Simulation summary

(0001) face of beta-Si3N4 carrying 6.0 NH2 and 6.0 NH groups per square nanometer, etch step (*N)2(*NH)SiF + HCl(g) + NH3(g) → (*N)2SiClF···*NH2 + NH3(g) (HCl adding across the Si-N back bond (to *NH), with NH3 as the proton's relay), 1.50 nm² cell; r2SCAN+rVV10 (remark: this method missed its lab check on barriers; a higher saddle may lie on the way; a proton is already shared or passed in the adsorbed state; the saddle covers only a later part of the step); energy barrier from the adsorbed reactants to the transition state: 2.91 eV
a-In-Ga-O (cation ratio In:Ga = 1:1), O atom (bonded to 2 In and 1 Ga; 2.96 Å from the defect) at an O vacancy (charge +2; the missing O was bonded to 3 In and 1 Ga; nearest metals In at 2.4 Å, In at 2.5 Å, Ga at 2.7 Å, In at 2.7 Å and Ga at 3.2 Å); HSE06 on r2SCAN geometries (remark: such values missed their lab check; a learned potential made the glass; the structure isn't a minimum in HSE06); nuclear quadrupole coupling constant C_Q of ¹⁷O: 5.34 MHz
amorphous-phase Ga2O3, O atom (neighbours Ga at 1.85 Å (which has 5 O), Ga at 1.90 Å (5 O), Ga at 1.94 Å (4 O); 2.62 Å from the defect) at interstitial H (charge -1; as H on metal; nearest metals Ga at 1.7 Å, Ga at 1.8 Å, Ga at 2.6 Å, Ga at 2.9 Å and Ga at 3.2 Å); LAK ΔSCF on r2SCAN geometries (remark: not checked against measurements; a learned potential made the glass; usually not the lowest form at this charge; without the cell's charged background, about 0.2 eV higher per unit of positive charge); O 1s XPS binding energy shift vs. the mean over O atoms in the defect-free film: -0.69 eV
interstitial H near the interface of nitrided SiO2 on Si(110), 9.4 Å into the Si from interface 1, bonded to 2 Si at charge +1, bonded to 1 Si at charge -1; r2SCAN (remark: one site in one model; a metastable level in HSE06; the same calculation in HSE06 missed its lab check); defect level (+1/0) above E_V of silicon: 0.61 eV
hexagonal Ti3SiC2 (titanium carbosilicide) (P6_3/mmc), vacancy-mediated migration of Ir, on Si's site, paired with a vacancy of Si; RPBE on r2SCAN geometries (remark: not checked against measurements; activation energies built on it missed their lab check); in-plane migration barrier, (001) plane: 0.68 eV; energy of the highest solute–vacancy exchange transition state above the lowest-energy solute–vacancy pair: 0.38 eV
cubic InSb (indium monoantimonide) (F-43m), in shear on (111) along [-1-12], other stresses relaxed; PBEsol; shear stress (true) at 1.4% applied shear strain: 0.24 GPa; shear stress (true) at 3.5% applied shear strain: 0.61 GPa; shear stress (true) at 7% applied shear strain: 1.27 GPa; shear stress (true) at 10.5% applied shear strain: 1.94 GPa; shear stress (true) at 14% applied shear strain: 2.59 GPa; shear stress (true) at 17.5% applied shear strain: 3.14 GPa
freestanding (101)-oriented HfO2 thin film 10 cation layers thick, cut from the ferroelectric orthorhombic Pca2_1 phase, polar axis c, bare; r2SCAN+rVV10 (remark: not checked against measurements; includes the effect of the field from its faces' net charge; it may have no barrier to the lower form; only metastable); excess stress per surface in the direction of the 5.01 Å cell edge (positive values tensile): -3.30 N/m; excess stress per surface transverse to the 5.01 Å cell edge (positive values tensile): 2.66 N/m; absolute off-diagonal in-plane component of the excess stress tensor per face, with one axis along the 5.01 Å cell edge: 0.11 N/m
TiSi2 (Cmcm), Nb migration by the vacancy mechanism, on Ti's site, paired with a vacancy of Ti, axes a < c < b; RPBE on r2SCAN geometries (remark: not checked against measurements; an upper bound; activation energies built on it missed their lab check); activation energy for migration in the [100] direction: 5.11 eV; in-plane (010) migration barrier, upper bound: 5.37 eV; upper bound on the migration barrier for three-dimensional diffusion: 6.75 eV; energy of the highest solute–vacancy exchange transition state above the lowest-energy solute–vacancy pair: 4.18 eV
one N atom on freestanding graphene with a 21.8° 5-7 tilt boundary; HSE06-D3(BJ) on r2SCAN+rVV10 geometries (remark: barely checked against measurements); energy released on binding the free atom at its most stable site: 2.04 eV; adsorption energy referenced to ½ N2, at the deepest site: 2.83 eV; change in adsorption energy from the pristine sheet to the deepest site, negative if more strongly bound: -1.63 eV
aqueous-phase Si–C bond cleavage by H2O in a Si(OH)3-CH3 cluster model of low-k organosilicate glass, no further explicit waters, etchant at 1 mol/L, direct path with no adduct; DLPNO-CCSD(T)/CBS//B3LYP-D4 plus ωB97M-V/SMD solvation (remark: this method missed its lab check); Gibbs free energy of the reactant complex relative to the separated reactants at 25 °C: 9.7 kJ/mol; free energy of the activated complex relative to the isolated reactants, Si-O bond forming as the Si-C bond breaks with H transfer, 25 °C: 219.8 kJ/mol; relative free energy of the product complex (PC) at 25 °C, with the sum of the isolated reactants set to zero: -77.3 kJ/mol
aqueous cleavage of the Si-O bond of Si(NH2)(OH)2-OSiH3 (a cluster model of silicon oxynitride) by HO2⁻ (keeping its O-O bond), 3 further explicit waters, etchant at 1 mol/L, an alternative to the lowest path found, associative path; r2SCAN-D4/SMD//B3LYP-D4 (remark: this method missed its lab check); maximum Gibbs energy rise from the reactants or any minimum to a later transition state at 25 °C: 57.9 kJ/mol
H2O2 adsorbed on Si(111), with one Cl on each top Si atom, coverage 0.87 per nm², reacted: split into OH2 (unbound) and O (on Si), 1 O-O and 1 O-H bonds opened and 1 O-H bond formed; rev-vdW-DF2//r2SCAN+rVV10 (remark: not checked against measurements; other products may be lower); adsorption energy of the reacted state relative to the gas-phase molecule (negative if exothermic): -4.07 eV